First-principles data

the reaction MoO(PhEt)* → MoO* + PhEt* on Mo(321) (PhEt: ethylbenzene) was studied in harmonic transition-state theory on optB88-vdW//rev-vdW-DF2 (remark: the same calculation in rev-vdW-DF2 missed its lab check on barriers), where its log10 of the forward rate constant in s⁻¹ at 200 °C equals 5.5, its log10 of the forward rate constant in s⁻¹ at 300 °C equals 6.8, its log10 of the forward rate constant in s⁻¹ at 400 °C equals 7.7 and its log10 of the reverse rate constant in s⁻¹ at 300 °C, per site at unit coverages equals 7.2.